DFT results

At the r2SCAN+rVV10 level, a surface O atom (bonded to 2 Ga, and to Al of the adsorbate; level with the adsorbate-free surface's top heavy atom) beside reacted AlMe3 (split into C2H6Al (on Ga and O) and CH3 (on Ga)) on beta-Ga₂O₃ (010) (clean surface) (θ = 0.73 nm⁻²) (remark: the surface is metastable, as it has a lower form; other products may be lower) shows a minimum bond distance r_min(O–Ga) of 1.91 Å, a largest bonded O–Ga distance of 1.95 Å and a bond length between surface O and adsorbate Al of 1.76 Å.